Computed values

Crystal  System  Method  Remark  dTS(Mo–Cl), reacting atoms [Å]  dTS(Mo–W), reacting atoms [Å]  dTS(Cl–W), reacting atoms [Å]
W (110), bare  reaction MoCl5 → MoCl4* + Cl* at a full inhibitor layer of 1-hexyne (bound by BuCCH → C6H9* + ½ H2; 5.4 per nm²), less one molecule per cell,, A = 1.48 nm² per cell  r2SCAN+rVV10  an unconfirmed saddle; other bonds change too; the inhibitors move aside, over an unknown barrier  3.19  2.96  2.44